With PBEsol, we obtain for monoclinic Mg2CaTe3 (space group C2/m) a volume of 27 Å³ per atom.

Calculations on Zn3Si (space group P63/mmc) with r2SCAN+SOC yield a formation energy of 0.3 eV per atom.